Within r2SCAN+rVV10, the band of the Al-O stretch of O bonded to Al and Hf (mixed with the symmetric N-C stretch of CH3 bonded to N; Hf-O stretch of O bonded to Al and Hf; one mode per cell) at the reacting site after the step Al-O-H* + Hf(NMe2)4 → Al-O-Hf(NMe2)3* + HNMe2 (earlier: AlMe3 monomer binds at O-H and loses Me as CH4, then H2O replaces the grafted group's Me with OH, releasing CH4 (twice)) on hydroxylated α-cristobalite SiO₂(101) (single silanols, 4.9 OH/nm²) (1.6 nm² surface cell) (remark: the product may have lower forms) is found to have an average length of the bonds undergoing the stretching vibration of 1.708 angstrom, a bond-projected interatomic force constant in Cartesian coordinates of 19.9 eV/Å² and a share of the assigned vibration in the band of 40 %.